{"compound": "intermetallic TiV3 (010) surface", "space_group": "Cmcm", "system": "8.6 Å film", "method": "HSE06", "remark": "doubtful: it includes the strain energy of another functional's geometry", "γ_surf [J/m²]": 2.25}
{"compound": "Cs2CaCd2S4", "space_group": "C2/m", "method": "HSE06", "lattice constant a [angstrom]": 16.16, "b-axis length [angstrom]": 4.244, "cell length c [angstrom]": 8.144, "calculated density [g cm⁻³]": 4.116, "mean nearest-neighbour distance [angstrom]": 2.789, "conventional unit cell angle β [degrees]": 107.8}